tetragonal Mn3Ni4As3 (space group I-4m2, No. 119) by DFT-r2SCAN -> density 7.52 g/cc, cohesive energy 4.01 eV atom⁻¹, DOS(EF) 0.336 per eV per atom
trigonal manganese(II) ferrocyanide (space group P-31m, No. 162) by DFT-r2SCAN -> density 2.68 g/cc, formation energy ΔEcp relative to the most competing phases 190 meV/atom, cohesive energy 5.70 eV atom⁻¹
trigonal GaGeTe2 (space group P3m1, No. 156) by r2SCAN+D4 -> formation energy -0.20 eV atom⁻¹
orthorhombic PtRuTe4 (space group Pmn2_1, No. 31) by DFT-HSE06 -> theoretical band gap 0.00 eV
cubic CsCoCrCl6 (space group F-43m, No. 216), transition: Curie by r2SCAN+U fit to orders, Monte Carlo -> Curie temperature from energy mapping 159 K
rhombohedral MnFeO3 (space group R3, No. 146) by r2SCAN+U -> maximum local moment m_max 3.90 μB, energy of the lowest non-ferromagnetic order relative to the ferromagnetic state -132.6 meV per magnetic atom
monoclinic MgGe2F6 (space group C2/c, No. 15) by a learned potential, quasi-harmonic to first order, on a structure that the potential relaxed and DFT didn't -> orientationally averaged coefficient of linear thermal expansion α at room temperature from a machine-learned interatomic potential 24.2 ×10⁻⁶ K⁻¹, thermodynamic Grüneisen parameter at room temperature computed with a machine-learned interatomic potential 0.31, thermal pressure coefficient at room temperature from a machine-learning potential 0.57 MPa/K
Li6LuSb3 (space group R-3m), gap: HSE06, wavelength: 589, thickness: 500 by r2SCAN+rVV10 with independent particles and HSE06's gap, at long wavelengths -> independent-particle refractive index in the long-wavelength limit 3.34, static birefringence Δn (IPA) 0.028
rhombohedral potassium hexafluoroiodate (space group R3, No. 146) by G0W0 with spin-orbit coupling -> theoretical band gap 7.93 eV
cubic YMn7O12 (space group Im-3, No. 204) by PBEsol+DMFT at 600 K, paramagnetic -> max. local √⟨m_z²⟩ (DMFT) 4.04 μB, max. long-lived local moment mz (DMFT, PM phase) 4.0 μB
orthorhombic ZrMnAl (space group Imma, No. 74) by DFT-r2SCAN -> density 5.51 g/cc, cohesive energy 4.59 eV atom⁻¹, DOS(EF) 0.68 per eV per atom
orthorhombic Lu4As2Te3 (space group Immm, No. 71) by DFT-r2SCAN -> density 8.05 g/cc, formation energy ΔEcp relative to the most competing phases 47 meV/atom, cohesive energy 4.89 eV atom⁻¹